First-principles data

Compound	System	Theory	Remark	Upper limit of log10 k∞ (k∞ in s⁻¹) at 200 °C	Upper limit of log10 k∞ (k∞ in s⁻¹) at 300 °C	Upper limit of log10 k∞ (k∞ in s⁻¹) at 400 °C
gas-phase reaction Mg(iPr-fmd)2 → Mg(iPr-fmd) + iPr-fmd	iPr-fmd: N,N'-diisopropylformamidinato	a collision-limit estimate on PBE0-D3(BJ)	not checked against measurements	-26.0	-17.7	-11.9
gas-phase reaction PbH2 → PbH + H	-	a collision-limit estimate on CCSD(T)//PBE0-D3(BJ)	not checked against measurements; spin-orbit coupling is treated only roughly	-7.5	-3.4	-0.6